Within HSE06, PrNiSi2 in Amm2 is found to have a density of states N(E) averaged over approximately E$_{F}$ ± 0.2 eV of 0.397 states/eV per atom, a spin polarisation in the vicinity of the Fermi level of 3.69 % and a largest local magnetic moment (spin contribution) of 1.998 Bohr magnetons.